Computed values

Q: What does HSE12 give for the Sc₂Ni₃Si(101̄0) surface (space group P6₃/mmc, #194) (8.6-Å-thick slab) (remark: doubtful: it includes the strain energy of another functional's geometry)?
A: The surface energy γ is 1.93 J/m^2.

Task: estimate the MACE-MPA-0 (machine-learned potential) result for the (10-10) surface of Zr3Mn3Ge2Si (space group P-62m) (22.7 Å film).
Answer: surface energy γ 1.94 J/m^2

Q: What does CHGNet 0.3.0 (machine-learned potential) give for the Ti₃C₂O(010) surface (space group C2/m, #12) (9.1-Å-thick slab)?
A: The surface energy γ is 1.49 J/m^2.

Task: estimate the EAM (force field) result for the PtPdNi₂(112̄0) surface (space group R3̄m, #166) (4.0-Å-thick slab).
Answer: surface energy γ 2.25 J/m^2

Q: What does r2SCAN meta-GGA give for the ScHfTi₂Sb₂(100) surface (space group I4mm, #107) (7.9-Å-thick slab)?
A: The surface energy γ is 1.64 J/m^2.

Q: What does BLYP give for the Cs₂LiCrBr₆(112̄0) surface (space group P3̄m1, #164) (11.2-Å-thick slab) (remark: doubtful: it includes the strain energy of another functional's geometry)?
A: The surface energy γ is 0.12 J/m^2.

Q: What does HISS give for the ordered Sn₀.₅Ge₃.₅C(100) surface (space group I4̄m2, #119) (3.7-Å-thick slab) (remark: doubtful: it includes the strain energy of another functional's geometry)?
A: The surface energy γ is 0.76 J/m^2.

Q: What does DFT (PBEsol) give for the TiNbMo₄Ru₂(101̄0) surface (space group R3̄m, #166) (5.1-Å-thick slab)?
A: The surface energy γ is 2.61 J/m^2.

Task: estimate the MS-B86bl result for the (001) surface of CoCu2Al8 (space group C2/m) (14.9 Å film) (remark: doubtful: it includes the strain energy of another functional's geometry).
Answer: surface energy γ 1.16 J/m^2

Task: estimate the r2SCAN+rVV10 result for the FePt₃Ga(001) surface (space group C2/c, #15) (8.7-Å-thick slab) (remark: doubtful: it includes the strain energy of another functional's geometry).
Answer: surface energy γ 1.90 J/m^2

Task: estimate the rVV10 result for the hexagonal gallium(III) phosphide(112̄0) surface (7.7-Å-thick slab) (remark: doubtful: it includes the strain energy of another functional's geometry).
Answer: surface energy γ 0.84 J/m^2
Experimentally, GaP (zinc-blende, F-43m) has a surface energy of 1.9 J/m² ((110) face).

Task: estimate the HSE06 hybrid DFT result for the (11-20) surface of Mg4IrPtAl2 (space group P-6m2) (8.6 Å film) (remark: doubtful: it includes the strain energy of another functional's geometry).
Answer: surface energy γ 1.39 J/m^2

Q: What does r2SCAN meta-GGA give for the CaLa₄N₄(001) surface (space group I4/m, #87) (5.3-Å-thick slab)?
A: The surface energy γ is 0.39 J/m^2.

Task: estimate the DFT (PBEsol) result for the Mg₂Ag₂In(100) surface (space group P4/mbm, #127) (3.8-Å-thick slab).
Answer: surface energy γ 0.93 J/m^2

Task: estimate the BLYP result for the Mg₅Sn₂(110) surface (space group Ibam, #72) (13.1-Å-thick slab) (remark: doubtful: it includes the strain energy of another functional's geometry).
Answer: surface energy γ 0.18 J/m^2

Task: estimate the HSE12s+SOC result for the Ti₃Zn₂Ga(100) surface (space group Cmmm, #65) (7.9-Å-thick slab) (remark: doubtful: it includes the strain energy of another functional's geometry).
Answer: surface energy γ 1.93 J/m^2